Bi1 Hf1 Sb1 Sr1(11-20) slab in R3m, 8.5 Å film / GGA-PBEsol / ⟨dNN⟩ 2.926 Å / slab thickness between the outermost nuclei 7.012 Å / shortest interatomic distance 2.763 Å
α-GeSe in Pnma, sheet, 4 layers / rev-vdW-DF2 / ⟨dNN⟩ 2.567 Å / thickness between the outermost atoms 19.16 Å / average interlayer spacing 5.521 Å
ordered InSb0.5As0.5(100) slab in P-4m2, 20.4 Å film / GGA-PBE / ⟨dNN⟩ 2.748 Å / slab thickness between the outermost nuclei 19.01 Å / shortest interatomic distance 2.649 Å
AuCu3Sn4 in P-3m1, (10-10) surface, 10.8 Å film / GGA-PBEsol / ⟨dNN⟩ 2.578 Å / slab thickness between the outermost nuclei 9.334 Å / shortest interatomic distance 2.462 Å
Bi1 Sb1 Te3 in C2/m, two-dimensional structure, 2 layers / PBE+D3(BJ) / ⟨dNN⟩ 3.041 Å / thickness between the outermost atoms 17.63 Å / average interlayer spacing 10.11 Å
ordered Mg0.75Zn0.25O(110) slab in P4/mmm, 4.2 Å film / GGA-PBEsol / ⟨dNN⟩ 2.100 Å / slab thickness between the outermost nuclei 2.258 Å / shortest interatomic distance 2.095 Å
TiO2 (titanium oxide) in P3121, (10-11)-oriented surface, 7.8 Å film / GGA-PBEsol / ⟨dNN⟩ 1.806 Å / slab thickness between the outermost nuclei 5.204 Å / shortest interatomic distance 1.793 Å
Li-Ca-Mg compound LiCaMg2 in P4/mmm, (110)-oriented surface, 10.2 Å film / GGA-PBE / ⟨dNN⟩ 3.101 Å / slab thickness between the outermost nuclei 8.134 Å / shortest interatomic distance 2.973 Å
ordered Sn0.5Si0.5O2(100) slab in Pmn21, 4.4 Å film / GGA-PBEsol / ⟨dNN⟩ 1.738 Å / slab thickness between the outermost nuclei 4.622 Å / shortest interatomic distance 1.550 Å
Ag-Cu-Sn compound AgCuSn in I4/mmm, (001)-oriented surface, 12.8 Å film / GGA-PBE / ⟨dNN⟩ 2.742 Å / slab thickness between the outermost nuclei 10.20 Å / shortest interatomic distance 2.706 Å
ordered W0.75Mo0.25(0001) slab in R-3m, 3.7 Å film / GGA-PBE / ⟨dNN⟩ 2.475 Å / slab thickness between the outermost nuclei 2.269 Å / shortest interatomic distance 2.249 Å
LaYO3 (lanthanum yttrium oxide) in C2/m, (010)-oriented surface, 5.7 Å film / GGA-PBEsol / ⟨dNN⟩ 2.225 Å / slab thickness between the outermost nuclei 4.042 Å / shortest interatomic distance 2.080 Å
monteponite (CdO), (001)-oriented surface, 7.2 Å film / GGA-PBE / ⟨dNN⟩ 2.378 Å / slab thickness between the outermost nuclei 4.771 Å / shortest interatomic distance 2.371 Å
Ag1 In1 S1 Se1(11-20) slab in R3m, 3.8 Å film / GGA-PBEsol / ⟨dNN⟩ 2.368 Å / slab thickness between the outermost nuclei 3.470 Å / shortest interatomic distance 2.302 Å
monoclinic InSe in C2/m, sheet, 4 layers / PBE+D3(BJ) / ⟨dNN⟩ 2.684 Å / thickness between the outermost atoms 16.65 Å / average interlayer spacing 4.465 Å
CsCl (cesium chloride), (001) surface slab, about 14 Å thick, with Rb for the outermost Cs / GGA-PBEsol / ⟨dNN⟩ 3.298 Å / thickness between the outermost atoms 10.14 Å / nearest-neighbor distance between a substituted site and the rest of the film 3.233 Å
C1 Ge1 Si1 Sn1(11-20) slab in P3m1, 5.6 Å film / GGA-PBEsol / ⟨dNN⟩ 2.049 Å / slab thickness between the outermost nuclei 4.682 Å / shortest interatomic distance 1.773 Å
Br1 P1 V1 in P3m1, two-dimensional structure, 2 layers / PBE+D3(BJ) / ⟨dNN⟩ 2.430 Å / thickness between the outermost atoms 8.808 Å / average interlayer spacing 5.795 Å
ZrTi3O8 in Cmmm, (100) surface, 9.9 Å film / GGA-PBE / ⟨dNN⟩ 1.909 Å / slab thickness between the outermost nuclei 9.160 Å / shortest interatomic distance 1.792 Å
WC-type VN(11-20) slab, 6.8 Å film / GGA-PBEsol / ⟨dNN⟩ 1.966 Å / slab thickness between the outermost nuclei 5.209 Å / shortest interatomic distance 1.885 Å
beta-Zn2V2O7 in C2/m, (110) surface, 5.0 Å film / GGA-PBEsol / ⟨dNN⟩ 1.767 Å / slab thickness between the outermost nuclei 4.149 Å / shortest interatomic distance 1.711 Å
Hg1 Se1 Te2 Zn2(100) slab in Imm2, 4.3 Å film / GGA-PBEsol / ⟨dNN⟩ 2.509 Å / slab thickness between the outermost nuclei 2.832 Å / shortest interatomic distance 2.365 Å
S3 Si1 Zn1 in R3m, two-dimensional structure, 1 layer / PBE+D3(BJ) / ⟨dNN⟩ 2.307 Å / thickness between the outermost atoms 5.991 Å / a-axis lattice constant 3.442 Å
YSc2In2N5 (yttrium scandium indium nitride) in Imm2, (010)-oriented surface, 4.6 Å film / r²SCAN / ⟨dNN⟩ 2.243 Å / slab thickness between the outermost nuclei 2.699 Å / shortest interatomic distance 2.167 Å